* Zr2Ru3NiGe3 [No. 38]: HSE06 formation energy from the elements -0.63 eV/atom
* Sc3Ru2Ir, (10-10)-oriented slab, slab thickness ca. 8 Å, Miller indices {211} in the underlying cubic lattice, Co substitution at the outermost Ir positions: HSE06 (remark: doubtful) vacuum work function 3.46 eV